r²SCAN gives a (11-20)-oriented film of ThPb (roughly 9 angstroms thick) an average DOS within approximately ±0.2 eV of the Fermi level of 0.745 states/eV per atom.
MACE-MPA-0 (machine-learned potential) predicts that Al incorporated on the Cd sublattice in cubic perovskite caesium cadmium fluoride (Pm-3m) (on 1 of 7 sublattice sites) has a ΔE_sub of -4.37 eV.
LDA gives the (11-20) surface of CoPd (R-3m) (5.4 Å film) a theoretical energy gap of 0.00 eV. Experiment gives bulk Pd0.5Co0.5 (alloy) a band gap of 0 eV (metallic, no gap).
PET-MAD-S 1.6+D3(BJ) (machine-learned potential) gives monoclinic BiSb3Se4Te2 (Pm) a G_VRH of 18.80 GPa and a Young's modulus (Voigt–Reuss–Hill average) of 47.70 GPa.
PET-OMat-S+D3(BJ) (machine-learned potential) gives a freestanding sheet of rhombohedral BiSbSeTe2 (R3m) (layer count 1) an energy of cleavage of 0.38 J/m^2.
GGA-PBE predicts that Au incorporated on the Pt sublattice in orthorhombic PtAgCuIn (Pmmm) (dopant: Au, 25%) has an average DOS within approximately ±0.4 eV of the Fermi level of 0.361 states/eV per atom.
PET-OMat-S (machine-learned potential) predicts that cubic TaAl12 (Im-3) has a G_VRH of 35.07 GPa, a Young's modulus (Voigt–Reuss–Hill average) of 92.24 GPa, an elastic constant C11 of 136.4 GPa, an elastic constant C12 of 56.47 GPa, an elastic constant C44 of 32.14 GPa and a Poisson's ratio ν_H in the Hill approximation of 0.315.
PW91 gives the (110) C11b tungsten silicide surface (d_slab = 11.4 Å) an average DOS within approximately ±0.2 eV of the Fermi level of 0.494 states/eV per atom.